Computed values

Task: estimate the rev-vdW-DF2 result for TaN (space group P-62m) (+3% biaxial strain in the (0001) plane, other dimensions held) (remark: doubtful: the k-mesh, or the interpolation on it, may be too coarse).
Answer: D(E) averaged from about 0.2 eV below to about 0.2 eV above E$_F$ 0.102 states/eV per atom

Task: estimate the GGA-PBEsol result for TaVCSi (space group R3m) (+2.25% biaxial strain in the (0001) plane).
Answer: D(E) averaged from about 0.2 eV below to about 0.2 eV above E$_F$ 0.843 states/eV per atom and mean Fermi speed 3.604 10⁵ m/s